Computed values

Crystal; Case; Theory; Remark; Result
reaction Al(C2H5)(acac)* → Al(acac)* + C2H5* on Al/Ru-terminated RuAl(110); acac: acetylacetonate; rev-vdW-DF2; this method puts whole depositions too far uphill; reaction energy E_rxn, non-interacting separate adsorbates 0.26 eV
(10-10) face of beta-Si3N4 carrying 4.5 NH2 and 4.5 NH groups per square nanometer; "etch step (*N)2SiF2 + HF(g) → (*N)SiF3 + *NH (HF breaking the Si-N back bond; once the site has reacted with 1 HF), 1.32 nm² cell"; r2SCAN+rVV10; "not checked against measurements; other bonds change too"; net energy change from non-interacting reactants to product at the preferred site among those tested -1.26 eV
cyclo[C(CH3)CH2CH2CHCH](ads) → MeCpH(ads) + H(ads) on iridium(100); MeCpH: 1-methylcyclopentadiene; optB88-vdW//rev-vdW-DF2; not checked against measurements; reaction energy E_rxn, non-interacting separate adsorbates -0.80 eV
the reaction Al(dmap)I* → AlI* + dmap* on Al/Cu-terminated θ-CuAl2(101); dmap: 1-dimethylamino-2-propoxide; rev-vdW-DF2; this method puts whole depositions too far uphill; reaction energy E_rxn, non-interacting separate adsorbates 0.55 eV